Calculated properties

| Compound | System | Functional | Remark | Initial-state O 1s core-level shift (CLS) from the mean O binding energy in the defect-free film [eV] | Defect-induced initial-state shift in the O 1s binding energy of the same atom [eV] |
|---|---|---|---|---|---|
| InGaZnO₄ in a low-density amorphous state at 5.24 g/cm³ | O atom (bonded to 2 In and 1 Zn; 2.73 Å from the defect) at an O vacancy (charge 0; the missing O was bonded to 1 In, 2 Ga and 1 Zn; nearest metals Zn at 1.7 Å, Ga at 1.8 Å, Ga at 1.9 Å, In at 2.5 Å and Zn at 3.7 Å) | r²SCAN | not checked against measurements; a learned potential made the glass; with the core hole its sign may differ | -0.44 | -0.18 |